1. AgInTeSe (space group Cc), temperature: 300, bands: hse06, carriers: holes, doping: 19: strained cells' stresses (r2SCAN+rVV10) P-wave modulus (AMSET input) 66 GPa
2. orthorhombic AgInS2: strained cells' stresses (r2SCAN) P-wave modulus (AMSET input) 78 GPa
3. K2ZnO2 (space group Ibam): strained cells' stresses (r2SCAN) P-wave modulus (AMSET input) 71 GPa
4. In3AlP4 (space group I-42m), temperature: 900, bands: hse06, carriers: electrons, doping: 19: strained cells' stresses (r2SCAN) P-wave modulus (AMSET input) 124 GPa
5. YSc2N3 (space group P-3m1): strained cells' stresses (r2SCAN) P-wave modulus (AMSET input) 391 GPa
6. MgCdZn2Te4 (space group I-4), temperature: 900, bands: hse06, carriers: holes, doping: 19: strained cells' stresses (r2SCAN) P-wave modulus (AMSET input) 68 GPa
7. Zn2TeS (space group I-42d), temperature: 600, bands: hse06, carriers: holes, doping: 19: strained cells' stresses (r2SCAN+rVV10) P-wave modulus (AMSET input) 105 GPa
8. Tl2TiO3 (space group Pnma): strained cells' stresses (r2SCAN+U) P-wave modulus (AMSET input) 45 GPa
9. PbGe3Se4 (space group Pm): strained cells' stresses (r2SCAN+rVV10) P-wave modulus (AMSET input) 58 GPa
10. Cu2SiTe3 (space group Cc): strained cells' stresses (r2SCAN) P-wave modulus (AMSET input) 96 GPa
11. Ag2ZnIn2S5 (space group Cm): strained cells' stresses (r2SCAN) P-wave modulus (AMSET input) 86 GPa
12. MgCd3Se4 (space group I-42m): strained cells' stresses (r2SCAN+rVV10) P-wave modulus (AMSET input) 73 GPa
13. chalcopyrite BeSnP2, temperature: 600, bands: hse06, carriers: holes, doping: 19: strained cells' stresses (r2SCAN+rVV10) P-wave modulus (AMSET input) 154 GPa
14. AlTe (space group P63/mmc): strained cells' stresses (r2SCAN+rVV10) P-wave modulus (AMSET input) 46 GPa
15. RbGe3As3 (space group Pnma): strained cells' stresses (r2SCAN) P-wave modulus (AMSET input) 31 GPa
16. Pb3(AsO4)2 (space group C2/c): strained cells' stresses (r2SCAN) P-wave modulus (AMSET input) 58 GPa